{"compound": "LiInSe2", "space_group": "Fd-3m", "method": "G₀W₀@r2SCAN (with r2SCAN's spin-orbit coupling added)", "theoretical smallest direct gap from G0W0 with spin-orbit coupling [eV]": 2.08, "theoretical E_g,dir − E_g (G0W0+SOC) [eV]": 0.12}
{"compound": "La₂O₂(CN₂)", "space_group": "P3̄m1, no. 164", "method": "G₀W₀@r2SCAN", "theoretical E_g (G0W0) [eV]": 5.71}
{"compound": "Li2CaZrF8", "space_group": "I-4", "method": "HSE", "theoretical direct band gap [eV]": 8.65, "ρ [g cm⁻³]": 3.56, "decomposition energy (negative if stable) [meV atom⁻¹]": -13}
{"compound": "wurtzite SiC", "method": "the study of doping limits (r2SCAN, against HSE06's band edges)", "VBM-referenced Fermi energy at the hole-doping limit [eV]": -0.79, "n-type dopability limit below the conduction-band minimum (CBM) [eV]": -1.14}